Simulation summary

Q: What does r2SCAN meta-GGA give for BaSi2O2N2 (Pbcn)?
A: The density is 4.53 g/cm³, the energy above competing phases is -5 meV/atom and the cohesive energy is 6.09 eV/atom.

Q: What does r2SCAN meta-GGA give for LiCaZnSiC6 (Cm)?
A: The density is 2.73 g/cm³, the cohesive energy is 5.71 eV/atom and the states at Fermi level is 0.172 per eV per atom.

Q: What does r2SCAN+rVV10 give for B11 Cs3 H2 Si1 (C2/m)?
A: The density is 3.76 g/cm³, the energy above competing phases is 24 meV/atom and the cohesive energy is 4.95 eV/atom.

Q: What does r2SCAN+rVV10 give for H1 I2 Na3 (C2/c)?
A: The density is 3.30 g/cm³, the energy above competing phases is 29 meV/atom and the cohesive energy is 2.49 eV/atom.